First-principles data

C13H9N3O4Se in P-1 was studied in r²SCAN+rVV10, where its mean electron effective mass equals 14.00 electron masses.

Within r²SCAN+rVV10, CaPbSn2S4 in P2/m is found to have a mean electron effective mass of 0.15 electron masses.

AcFe2PaO8 in I-4m2 was studied in r²SCAN+U, where its mean electron effective mass equals 2.30 electron masses.

CsTbCdTe3 in Cmcm was studied in r²SCAN+rVV10, where its mean electron effective mass equals 0.55 electron masses.

NaMnSb in P4/nmm was studied in r²SCAN, where its mean electron effective mass equals 1.20 electron masses.

KMgPuBr6 in P-31c was studied in r²SCAN+rVV10, where its mean electron effective mass equals 48.00 electron masses.

Na2InCrS4 in P2/m was studied in r²SCAN, where its mean electron effective mass equals 1.10 electron masses.

Within r²SCAN, RbPbScF6 in Imma is found to have a mean electron effective mass of 0.92 electron masses.

Within r²SCAN, Rb2LiPbF6 in R-3m is found to have a mean electron effective mass of 2.50 electron masses.

Sr4Tc3O10 in I4/mmm was studied in r²SCAN, where its mean electron effective mass equals 1.80 electron masses.

Ac2TiN3H in Immm was studied in r²SCAN, where its mean electron effective mass equals 0.38 electron masses.

LiPtH2F8 in P-1 was studied in r²SCAN+rVV10, where its mean electron effective mass equals 20.00 electron masses.

HgZnTe2 in Cm was studied in r²SCAN+rVV10, where its mean electron effective mass equals 0.06 electron masses.

BaPr2FeS5 in I4/mcm was studied in r²SCAN, where its mean electron effective mass equals 4.80 electron masses.

Within r²SCAN+rVV10, C3N3Cl3 in C2/c is found to have a mean electron effective mass of 3.00 electron masses.

Within r²SCAN+rVV10, RbTbSeS in R3m is found to have a mean electron effective mass of 0.53 electron masses.

Within r²SCAN+rVV10, C8H5KO4 in Pca21 is found to have a mean electron effective mass of 5.60 electron masses.

NaGaMo2O8 in C2/c was studied in r²SCAN, where its mean electron effective mass equals 2.60 electron masses.

NaH2As3O9 in P-1 was studied in r²SCAN, where its mean electron effective mass equals 0.55 electron masses.

Within r²SCAN+U, MnV2TeO7 in P-1 is found to have a mean electron effective mass of 13.00 electron masses.

Within r²SCAN+rVV10, Li2AgI3 in Cc is found to have a mean electron effective mass of 0.35 electron masses.

YAgCl4 in P2/m was studied in r²SCAN+rVV10, where its mean electron effective mass equals 1.40 electron masses.

Within r²SCAN, Sr2AgZnF8 in P-1 is found to have a mean electron effective mass of 22.00 electron masses.

Within r²SCAN+rVV10, RuBr3Cl in Cmcm is found to have a mean electron effective mass of 5.00 electron masses.

Within r²SCAN, triclinic KGdMo2O8 is found to have a mean electron effective mass of 19.00 electron masses.

Within r²SCAN+rVV10, C5H9N9 in P21/m is found to have a mean electron effective mass of 3.30 electron masses.

Within r²SCAN, MgCdGe2P4 in I-4 is found to have a mean electron effective mass of 0.39 electron masses.

Mn3Fe2Nb(PO4)6 in P1 was studied in r²SCAN+U, where its mean electron effective mass equals 1.40 electron masses.

Within r²SCAN+rVV10, C7H6N4S3 in P21 is found to have a mean electron effective mass of 3.70 electron masses.

LaPTe in Pnma was studied in r²SCAN+rVV10, where its mean electron effective mass equals 0.88 electron masses.

KNpGeO5 in C2/c was studied in r²SCAN, where its mean electron effective mass equals 10.00 electron masses.

NaPuO2(CO3) in P63/mmc was studied in r²SCAN, where its mean electron effective mass equals 9.60 electron masses.